DFT results

[DFT-HSE06] Ta₂Cr₂C₃ (space group C2/m): bulk modulus = 277 GPa
[DFT-PBEsol] Ag2PbSnCl6 (space group R3): bulk modulus = 29 GPa
[PET-MAD-S 1.6 (machine-learned potential)] ZnZr2Ti (space group P4/mmm): bulk modulus = 93 GPa
[DFT-PBEsol] MgRh2ZnGa2 (space group P-3m1): bulk modulus = 140 GPa
[HSE06+D3(BJ)] ordered Si₀.₂₅Ge₀.₇₅S₂ (space group I4̄2m): bulk modulus = 37 GPa
[SevenNet-l3i5 (machine-learned potential)] Zr₂Hf₂C (space group P3̄m1): bulk modulus = 100 GPa
[MACE-MPA-0 (machine-learned potential)] GaInZnTe₂S₂ (space group P1): bulk modulus = 35 GPa
[PET-OMat-S (machine-learned potential)] AlScLa₂O₆ (space group R3̄): bulk modulus = 166 GPa
[DFT-PBEsol] AgCaCl₃ (space group P3̄1m): bulk modulus = 20 GPa
[DFT-PBEsol] Cu3Au-type Zn₃Ti: bulk modulus = 115 GPa
[PET-OMAD-S (machine-learned potential)] WScMg₂S₃O₃ (space group P1): bulk modulus = 94 GPa
[DFT-HSE06] PdMoV₂ (space group P4/mmm): bulk modulus = 223 GPa